Calculated properties

CaLaPt4 (F-43m, no. 216) | HSE12 | density of electronic states g(E) within roughly 0.4 eV on either side of the Fermi level 0.485 states/eV per atom
CaZrFe4Si4 (P4/mmm), neutral Si vacancy (4-fold site), 40-atom cell | HSE12s | density of electronic states g(E) within roughly 0.4 eV on either side of the Fermi level 0.309 states/eV per atom | near-E_F spin polarization -16.03 % | largest local magnetic moment (spin contribution) 3.027 μ_B
InGaSe3 (Cmc21), sheet, 1 layer | rVV10 | formation energy -0.45 eV/atom
TiCoAl (I4mm, no. 107), neutral point defect V_Al, 27 atoms/cell | HSE12s | density of electronic states g(E) within roughly 0.4 eV on either side of the Fermi level 0.541 states/eV per atom
V3W3Mo2 (Immm), (010) surface, 6.5 Å film | r²SCAN | ⟨d_NN⟩ 2.637 Å | vertical distance between the film's topmost and bottommost nuclei 4.346 Å | shortest nearest-neighbor distance 2.618 Å
silver(II,III) oxide (Ag3O4), slab model of the (010) surface, ~9 Å thick, outermost O replaced by C | r²SCAN | density of electronic states g(E) within roughly 0.2 eV on either side of the Fermi level 0.374 states/eV per atom
chalcopyrite silver indium selenide (I-42d, no. 122), point defect Pt_In, 1-in-8 replacement | LDA (remark: doubtful: it includes the strain energy of another functional's geometry) | ΔE_sub 2.17 eV
Hf2NbAl (P4/mmm, no. 123), neutral point defect V_Al, vs. pure elements, 32 atoms/cell | GGA-PBEsol | defect formation enthalpy ΔH_f 2.99 eV